When an excess Ir atom in non-crystalline Zr2Al2O7 (charge +1, mean over cells' lowest sites) is calculated with DFT (r2SCAN) (remark: this method missed its lab check; a learned potential made the glass), the nearest-neighbour distance from Ir is 2.04 Å. We ran DFT (r2SCAN) on an excess Ir atom in non-crystalline WO3 (charge +1, mean over cells' lowest sites) (remark: this method missed its lab check; a learned potential made the glass; charge or spin leaves the guest in some cells; an electronic state is unsure) and found that its nearest-neighbour distance from Ir is 1.93 Å. When a single Ir impurity atom in a borosilicate glass of composition four B to 15 Si (charge -1, mean over cells' lowest sites) is calculated with DFT (r2SCAN) (remark: this method missed its lab check; the glass is a bond-switching model), the nearest-neighbour distance from Ir is 1.98 Å. We ran DFT (r2SCAN) on an extra Ir atom in amorphous La2Si2O7 (charge +3, mean over cells' lowest sites) (remark: this method missed its lab check; a learned potential made the glass) and found that its nearest-neighbour distance from Ir is 1.94 Å.